According to DFT-PBEsol, a substitutional Cd impurity at the In site (Cd_In) (site 3 of 3) in In3N2P (space group Cmc21, No. 36) (substituted fraction x = 1/12) has a density of states within about 0.4 eV of the Fermi energy of 0.122 states/eV per atom.
At the HSE12 level, a substitutional Pb impurity at the Mo site (Pb_Mo) in beta-molybdenum digermanide (space group I4/mmm, No. 139) (substituted fraction x = 1/9) shows a density of states within about 0.4 eV of the Fermi energy of 0.227 states/eV per atom.
According to DFT-HSE06, a substitutional Ge impurity at the In site (Ge_In) in Sc3InO2 (space group Pmmn, No. 59) (substituted fraction x = 1/4) has a density of states within about 0.4 eV of the Fermi energy of 0.251 states/eV per atom.
According to r²SCAN+SOC, As substituting for Sn (8-fold site) in BaPtSn3 (space group I4mm) (1 in 15) has a density of states within about 0.4 eV of the Fermi energy of 0.323 states/eV per atom.
At the DFT-r2SCAN level, Ba2V5O9 (space group P4/mmm, No. 123) shows a density of states within about 0.4 eV of the Fermi energy of 0.361 states/eV per atom.
At the DFT-PBEsol level, a neutral vacancy on the Al sublattice (V_Al) in TiMo5Al2 (space group R-3m, No. 166) (periodic cell with 32 atoms) shows a density of states within about 0.4 eV of the Fermi energy of 0.785 states/eV per atom.
At the LAK level, Zr5CdPb3 (space group P63/mcm) shows a density of states within about 0.4 eV of the Fermi energy of 0.695 states/eV per atom.
According to rev-vdW-DF2, Ge substituting for B (site 1 of 4) in Al3B4N6As (space group R3m) (25% Ge) has a density of states within about 0.4 eV of the Fermi energy of 0.169 states/eV per atom.
According to DFT-HSE06, N substituting for S (site 1 of 3) in In6Se3S5 (space group R3m) (1 in 10) has a density of states within about 0.4 eV of the Fermi energy of 0.101 states/eV per atom.
According to r²SCAN+rVV10, a neutral Sr-on-Pt antisite (12-fold site) in SrPt3P (space group Pm) (30-atom cell) has a density of states within about 0.4 eV of the Fermi energy of 0.410 states/eV per atom.
According to DFT-PBEsol, MnRh2TeO8 (space group P2/m) has a density of states within about 0.4 eV of the Fermi energy of 0.411 states/eV per atom, a spin polarization around the Fermi energy of 10.12 % and a maximum local spin moment of 2.088 Bohr magnetons.
At the r²SCAN+rVV10 level, a neutral Mo-on-Se antisite (site 2 of 7) in TiMo3Se7Te (space group P1) (24-atom cell) shows a density of states within about 0.4 eV of the Fermi energy of 0.273 states/eV per atom.
At the BEEF-vdW level, Cl substituting for Se (site 1 of 2) in 3R-NbSe2 (space group R3m) (1 in 32) (remark: doubtful: the cells may differ in a second way, such as a distortion that only some of them made, so their differences needn't come from the stated change) shows a density of states within about 0.4 eV of the Fermi energy of 0.671 states/eV per atom.
At the DFT-PBEsol level, a neutral native Al interstitial (Al_i) in LaPt3Al2 (space group P6/mmm, No. 191) (periodic cell with 36 atoms) shows a density of states within about 0.4 eV of the Fermi energy of 0.407 states/eV per atom.
At the MGGAC level, PtPdSi (space group P4/nmm, No. 129) shows a density of states within about 0.4 eV of the Fermi energy of 0.198 states/eV per atom.
According to DFT-r2SCAN, a substitutional Sn impurity at the Al site (Sn_Al) in La3Al2O7 (space group I4/mmm, No. 139) (substituted fraction x = 1/8) has a density of states within about 0.4 eV of the Fermi energy of 0.130 states/eV per atom.
According to rMS-RPBEl, WRh5 (space group P-62m) has a density of states within about 0.4 eV of the Fermi energy of 1.009 states/eV per atom.
At the DFT (LDA) level, P substituting for As (next to 6 Rh and 3 Sc) in ScRhAs (space group P31m) (1 in 9) shows a density of states within about 0.4 eV of the Fermi energy of 0.661 states/eV per atom.
At the revTPSS level, Cd2Au2InSn (space group P-4m2, No. 115) shows a density of states within about 0.4 eV of the Fermi energy of 0.354 states/eV per atom.
At the DFT (LDA) level, a neutral vacancy on the U sublattice (V_U) in uranium monoarsenide (space group Fm-3m, No. 225) (periodic cell with 32 atoms) shows a density of states within about 0.4 eV of the Fermi energy of 2.951 states/eV per atom, a spin polarization around the Fermi energy of 70.30 % and a maximum local spin moment of 1.804 Bohr magnetons.
At the HSE12s level, PtAg (space group Pmmn) shows a density of states within about 0.4 eV of the Fermi energy of 0.326 states/eV per atom.
At the HSE06+D3(BJ) level, Bi substituting for Sn (site 1 of 3) in Sn3PtS5Te3 (space group Cm) (1 in 6) shows a density of states within about 0.4 eV of the Fermi energy of 0.154 states/eV per atom.
At the WC level, Sc4Pt3Ag (space group R-3m, No. 166) shows a density of states within about 0.4 eV of the Fermi energy of 0.718 states/eV per atom.
According to DFT-HSE06, a substitutional Sr impurity at the Ca site (Sr_Ca) in CaTaAs2 (space group R-3m, No. 166) (substituted fraction x = 1/7) has a density of states within about 0.4 eV of the Fermi energy of 0.334 states/eV per atom.
At the rVV10 level, a substitutional Nb impurity at the Hf site (Nb_Hf) (site 1 of 2) in ordered Hf0.5Ti0.5S1.25Se0.75 (space group P3m1, No. 156) (substituted fraction x = 1/8) shows a density of states within about 0.4 eV of the Fermi energy of 0.367 states/eV per atom.
According to DFT-r2SCAN, Hf2GeSb (space group P63/mmc) has a density of states within about 0.4 eV of the Fermi energy of 0.433 states/eV per atom.
According to optB88-vdW, Ru2NiCu (space group P4/mmm, No. 123) has a density of states within about 0.4 eV of the Fermi energy of 1.241 states/eV per atom.
At the DFT-HSE06 level, La4GeTe3 (space group Cmmm, No. 65) shows a density of states within about 0.4 eV of the Fermi energy of 0.365 states/eV per atom.
According to r²SCAN+rVV10, a substitutional Ti impurity at the Zr site (Ti_Zr) (next to 6 Al, 7 Au and 1 Ni) in Zr2NiAu3Al2 (space group P3m1, No. 156) (12.5% Ti doping) has a density of states within about 0.4 eV of the Fermi energy of 0.467 states/eV per atom.
At the WC level, tetragonal yttrium disilicide shows a density of states within about 0.4 eV of the Fermi energy of 0.411 states/eV per atom.
At the HSE03 level, a neutral Ag-on-Al antisite (Ag_Al) in La3AgAl3Ge2 (space group P31m, No. 157) (periodic cell with 27 atoms) shows a density of states within about 0.4 eV of the Fermi energy of 0.397 states/eV per atom.
At the TM level, Ta4NbMo3 (space group Pmmm, No. 47) shows a density of states within about 0.4 eV of the Fermi energy of 0.959 states/eV per atom.